## gaseous diethylselenium (SeEt2), C atom (bonded to 2 H, C and Se; one of 2 alike), molecule in isolation
PBEsol ΔSCF on r2SCAN+rVV10 geometries results
remark: its lab check passed, but lacked some of these elements
carbon 1s ionisation energy referred to the vacuum level and calibrated against one measured line: 290.90 eV
C 1s XPS peak shift in binding energy, referenced to C with 4 bonded H neighbours in CH₄ vapour: 0.06 eV

## stack of α-In2Se3-type In2S3 (fourfold side down), α-In2Se3-type In2S3 (fourfold side down) and α-In2Se3-type In2S3 (fourfold side up) (bottom to top) in AbBcA BcCaB CbAaC stacking, stacking notation starts at the bottom, capitals mark anions
optB86b-vdW results
remark: not checked against measurements
lattice constant (fixed at the monolayer value): 3.882 Å

## the gas-phase reaction Ru2F10 → 2 RuF5
RPBE//PBE0-D3(BJ) results
remark: not checked against measurements; a ground state's spin is unsure
ΔHd at 298 K (dissociation): 111.1 kJ/mol

## Si₂N₂O/Si(001) interface, Si dangling bond (backed by three Si, a centre of the Pb family) near the interface, 0.8 Å into the Si from interface 1, total charge +1, reaction: Si-H → bare Si + H in a nearby bond
HSE06 hybrid DFT results
remark: one path at one site in one model; this method missed its lab check
energy of the transition state relative to the neutral passivated site alone and a hole at the valence edge of Si: 2.18 eV
energy of the final state relative to the neutral passivated site alone and a hole at the valence edge of Si: 1.31 eV

## hydroxylated (0001) surface of wurtzite-type ZnO, bearing 5.6 bridging OH groups per square nanometre, reaction O-H* + ZrCp(NMe2)3 → O-Zr(C5H5)(NMe2)2* + HNMe2 (first ligand exchange), surface supercell of 1.08 nm²
rev-vdW-DF2//r2SCAN+rVV10 results
remark: not checked against measurements; other bonds change too; the polar slab has an unscreened field
E(separated products) − E(separated reactants): -1.86 eV
pre-desorption reaction energy, from separated reactants to adsorbed products: -2.18 eV
desorption energy of the gaseous product: 0.32 eV

## sinoite (Si₂N₂O), vacant Si site (Va_Si), M_tot = 0 μ_B at q = 0, M_tot = 1 μ_B at q = -1, metastable state at q = 0
DD-r2SCAN results
remark: a lower electronic state was found; one charge is never the lowest (negative U); one vibration describes it poorly; such values missed their lab check
Huang–Rhys S of the final charge state 0 after a vertical transition at the geometry of charge state -1: 55
accepting-mode phonon energy ħΩ for charge state 0, along the 0/-1 configuration coordinate: 34 meV
Huang–Rhys S of the final charge state -1 after a vertical transition at the geometry of charge state 0: 40
accepting-mode phonon energy ħΩ for charge state -1, along the 0/-1 configuration coordinate: 67 meV

## interstitial O in amorphous InGaZnO4 (cooled at 270 K/ps), at a site where it rests at charge 0 as a peroxide ion, with O bonded to In at 2.17 Å, In at 2.23 Å, In at 2.24 Å, and O bonded to Ga at 1.90 Å, In at 2.25 Å
r2SCAN meta-GGA results
remark: a learned potential made the glass; not checked against measurements, and a related check on crystals missed; the RPA puts such levels lower in energy; one site in one model
(0/2-) level's depth below the conduction band minimum: 0.91 eV

## zinc-blende AlAs (F-43m), interstitial O, charge -2
HSE06 hybrid DFT results
O–Al distance to the 4 nearest Al neighbors: 1.98 Å
stretching force constant between oxygen and each of its 4 nearest aluminum atoms: 1.6 eV/Å²
O–As distance to the 6 nearest As neighbors: 2.98 Å
stretching force constant between oxygen and each of its 6 nearest arsenic atoms: 2.6 eV/Å²

## the reaction CH3NH2* → CH3* + NH2* on N/Ti-terminated TiN(100)
RPBE//rev-vdW-DF2 results
activation energy from the adsorbed reactant: 2.08 eV
energy of the activated complex relative to the reactant in the gas phase: 1.72 eV

## amorphous Si3N4 with 4.3 NH2 and 4.3 NH per nm², reaction N-H* + HfCp(OMe)3 → N-Hf(C5H5)(OMe)2* + MeOH (HfCp(OMe)3 = (cyclopentadienyl)trimethoxohafnium) at a full inhibitor layer of acetic acid (bound by AcOH + NH2* → C2H3O2* + NH3; 4.3 per nm²), 1.16 nm² cell, gas at 10 Pa
transition-state theory on rev-vdW-DF2//r2SCAN+rVV10 results
remark: not checked against measurements; its edge-sharing tetrahedra may be unusually reactive; one patch of a glass that a learned potential made; the slab has a lower form; with estimated vibrations
log₁₀ of the net reaction rate per surface site (s⁻¹) at 150 °C, side reactions ignored: -18.1
log₁₀ of the net reaction rate per surface site (s⁻¹) at 250 °C, side reactions ignored: -16.0
log₁₀ of the net reaction rate per surface site (s⁻¹) at 350 °C, side reactions ignored: -14.5

## Pt(001)/P4mm-PbTiO₃(001)/Pt(001) junction in short circuit, 16 cation planes thick, ending in TiO2 below and PbO above, fcc Pt strained to fit the film, abrupt single-domain model, polarized toward the top interface
HSE06 band edges on the r2SCAN+rVV10 line-up results
remark: this method missed its lab check
electron barrier height for polarization directed away from the interface: 1.47 eV
electron injection barrier at the electrode to which the polarization points: 1.41 eV
hole barrier Φh at the interface with negative bound polarization charge: 1.48 eV
Schottky barrier for holes ΦBp (P toward the contact): 1.53 eV

## a-SiO₂ with an OH site density of 4.1 sites/nm², reaction [C2H2N3]* + Ru(EtCp)2 → EtCp* + [C2H2N3]Ru(EtCp) (Ru(EtCp)2 = bis(ethylcyclopentadienyl)ruthenium) at a full inhibitor layer of 1,2,4-triazole (bound by triazole + OH* → C2H2N3* + H2O; 3.4 per nm²), less one molecule per cell,, 1.45 nm² supercell, gas pressure 10 Pa
transition-state theory on ωB97M-V//r2SCAN+rVV10 results
remark: not checked against measurements; a higher saddle may lie on the way; from a constrained structure, not a true saddle; one patch of a glass that a learned potential made; the by-product is still bonded; the slab has a lower form; with estimated vibrations
log₁₀ of the net reaction rate per surface site (s⁻¹) at 150 °C, side reactions ignored: -37.6
log₁₀ of the net reaction rate per surface site (s⁻¹) at 250 °C, side reactions ignored: -31.0
log₁₀ of the net reaction rate per surface site (s⁻¹) at 350 °C, side reactions ignored: -26.6

## the gas-phase addition MoO2Br2 + SiH4 → MoO(SiH3)(OH)Br2
ωB97X-D3(BJ) results
q(Mo) (Hirshfeld, product): 0.70 e

## the gas-phase ligand exchange Al(CH3)3 + Si2H6 → AlH(CH3)2 + CH3SiH2SiH3
ωB97M-V//ωB97X-D3(BJ) results
remark: not checked against measurements
ΔH_rxn at 298 K: 4.6 kJ/mol
reaction free energy ΔG at 100 °C and 1 bar: -1.7 kJ/mol
reaction free energy ΔG at 200 °C and 1 bar: -3.5 kJ/mol
reaction free energy ΔG at 300 °C and 1 bar: -5.4 kJ/mol
reaction free energy ΔG at 400 °C and 1 bar: -7.3 kJ/mol

## isolated neutral Ne–Fe diatomic system, most stable electronic state found, E = 0 for the dissociated atoms
scalar-relativistic LDA results
remark: not checked against measurements
interaction energy ΔE_int at 0.15 Å: 9002.6 eV
interaction energy ΔE_int at 0.2 Å: 5111.2 eV
interaction energy ΔE_int at 0.25 Å: 3189.4 eV
interaction energy ΔE_int at 0.3 Å: 2144.5 eV
interaction energy ΔE_int at 0.35 Å: 1491.9 eV
interaction energy ΔE_int at 0.4 Å: 1024.2 eV

## the gas-phase reaction GaH2(OMe) → GaH3 + HCHO
ωB97M-V//PBE0-D3(BJ) results
remark: not checked against measurements
enthalpy of reaction at 298 K: 147.9 kJ/mol
Gibbs free energy of reaction at 298 K and 1 bar: 108 kJ/mol
Gibbs free energy of reaction at 500 K and 1 bar: 81 kJ/mol
Gibbs free energy of reaction at 700 K and 1 bar: 54 kJ/mol

## monoclinic ZrO₂, substitutional Cl on the O site (Cl_O), charge +1, on the O site with 3 Zr at 2.05 to 2.16 Å, atom: Zr with 6 O at 2.04 to 2.25 Å and 1 Cl at 2.63 Å, 2.6 Å from the defect
PBEsol ΔSCF on r2SCAN geometries results
remark: such values missed their lab check, which had only other elements
Zr 3d core-level shift relative to the perfect crystal: 0.30 eV

## As dangling bond, one As, one Ga and one In backbond, near the Al₂O₃/In₀.₅Ga₀.₅As(001) interface with As-terminated In₀.₅Ga₀.₅As, 1.4 Å into the In0.5Ga0.5As from interface 2, the lower As-terminated (001) face of In0.5Ga0.5As against Al2O3, total charge 0, reaction: As• + H2 → As-H + H
HISS results
remark: one path at one site in one model; the dangling bond's spin starts on another atom; the released atom ends up bonded, not free; not checked against measurements
initial-state energy relative to the isolated neutral dangling bond and gas-phase H₂: -0.13 eV
ΔE_rxn (separated reactants → separated products): 1.47 eV

## amorphous InGaZnO_x (In/Ga/Zn molar ratio 1/1/4), O atom (bonded to 4 Zn at 1.94 to 2.27 Å), pristine structure from quench run 3
r2SCAN meta-GGA results
remark: such values missed their lab check; a learned potential made the glass; the sign means little, as η is near 1
electric quadrupole coupling constant C_Q of the O-17 nucleus: 2.36 MHz
asymmetry parameter η of the electric field gradient tensor: 0.95

## Ca(OH) + OH⁺ product channel in the gas-phase dissociation of Ca(OH)₂⁺
ωB97M-V//ωB97X-D3(BJ) results
remark: not checked against measurements
dissociation energy (T = 0 K): 8.77 eV

## otherwise unpassivated GaN(101̄0) surface, reaction CH3* + H* → CH4(g) (recombinative desorption) at two bonded surface atoms (Al-CH3 and N-H), surface supercell of 1.32 nm²
RPBE//r2SCAN+rVV10 results
remark: r2SCAN+rVV10 missed its lab check on barriers
ΔE‡: 1.89 eV

## hydroxylated hexagonal La2O3(0001), with 10.0 OH per nm², Hf atom (in C4H12HfN2; bonded to 2 N, and to 3 O of the surface) of the adsorbed product of the step O-H* + O-Hf(NMe2)3* → (O)2Hf(NMe2)2* + HNMe2 (earlier: Hf(NMe2)4 binds at O-H and loses NMe2 as HNMe2), coverage 0.83 per nm²
r2SCAN ΔSCF on r2SCAN+rVV10 geometries results
remark: not checked against measurements; one of several forms of this termination; the surface is metastable, as it has a lower form; the product may have lower forms; a little less sure, as it converged slowly; less sure for a transition metal in a compound
Hf 4f7/2 chemical shift ΔEB relative to Hf with 4 N nearest neighbours in Hf(NMe2)4 vapour: -1.72 eV
final-state (screening) part of the Hf 4f7/2 shift (relative to Hf bonded to 4 N in gaseous Hf(NMe2)4): -0.72 eV

## amorphous In-Ga-Zn oxide (In:Ga:Zn = 3:1:2), O atom (bonded to 1 In, 1 Ga and 2 Zn; to 2 In and 2 Zn without the defect; 3.64 Å from the defect) at an O vacancy holding two H (charge 0; as two H on metals; the missing O was bonded to 2 In and 1 Ga; nearest metals In at 1.8 Å, Ga at 2.1 Å, In at 2.4 Å, Ga at 3.1 Å and Zn at 3.4 Å)
HSE06 on r2SCAN geometries results
remark: such values missed their lab check; a learned potential made the glass; includes a lasting rearrangement of the glass
electric quadrupole coupling constant C_Q of the O-17 nucleus: 3.09 MHz

## one gold atom on an unsupported 1H-WSe₂ monolayer with two neighbouring columns of selenium removed
r2SCAN+rVV10 results
remark: this method missed its lab check
E_sheet + E_free atom − E_sheet+atom at the most stable site: 3.41 eV
transition-state energy relative to the isolated atom, for passage through the sheet: -2.30 eV
E_f at the lowest-energy site (μ_Au = bulk Au): 0.40 eV
transition-state energy of through-layer migration, bulk gold as reference: 1.51 eV
most favourable site energy, adatom on the perfect sheet taken as zero: -2.46 eV
energy at the through-sheet saddle point with respect to an adatom on the defect-free sheet: -1.35 eV